Q: What does r²SCAN on r²SCAN+rVV10 geometries give for a surface Ir atom (bonded to 9 Ir, and to F of the adsorbate; level with the adsorbate-free surface's top heavy atom) beside reacted SF4 (split into F3S (on Ir) and F (on Ir)) on bare Ir(111) (coverage 0.98 per nm²) (remark: other products may be lower)?
A: The Bader effective charge of iridium in the ground state is 0.32 e and the QTAIM charge of Ir in the presence of the core hole, including the hole's charge is 0.13 e.